Calculations on the (110) facet of Hf6C5 (C2/m) (4.7 Å thick film) with PET-MAD-S 1.6 (machine-learned potential) yield a γ_surf of 2.95 J m-2.

With GGA-PBE, we obtain for the (110) facet of niobium monoxide (Pm-3m) (7.9 Å thick film) (remark: doubtful: it includes the strain energy of another functional's geometry) a γ_surf of 2.07 J m-2.

Calculations on the (11-20) surface of w-BN (P63mc) (8.9 Å film) with GGA-PBEsol yield a γ_surf of 2.57 J m-2.

Calculations on the (110) surface of SiTe2 (I-42d) (20.0 Å film) with PET-MAD-S 1.6 (machine-learned potential) yield a γ_surf of 0.44 J m-2.

With GGA-PBEsol, we obtain for the (010) facet of Sc2Sb2SeTe5 (Cm) (8.0 Å thick film) a γ_surf of 0.56 J m-2.

With GGA-PBEsol, we obtain for the (0001) facet of beta-germanium nitride (6.2 Å thick film) a γ_surf of 2.08 J m-2.

With GGA-PBE, we obtain for the (001) facet of FeSi-type manganese monosilicide (9.0 Å thick film) a γ_surf of 2.05 J m-2.

Calculations on the (100) surface of Te5Se (C2) (11.7 Å film) with LDA (remark: doubtful: it includes the strain energy of another functional's geometry) yield a γ_surf of 0.69 J m-2.

With r²SCAN, we obtain for the (10-10) surface of InGa2P3 (P63mc) (10.2 Å film) a γ_surf of 0.66 J m-2.

With GGA-PBEsol, we obtain for the (11-20) facet of PbSnSSe (R3m) (4.2 Å thick film) a γ_surf of 0.23 J m-2.

Calculations on the (001) facet of indium antimonide (Pa-3) (11.9 Å thick film) with GGA-PBEsol yield a γ_surf of 0.37 J m-2.

With r2SCAN+rVV10, we obtain for the (100) facet of YCo2Ge2 (I4/mmm) (7.8 Å thick film) (remark: doubtful: it includes the strain energy of another functional's geometry) a γ_surf of 2.20 J m-2.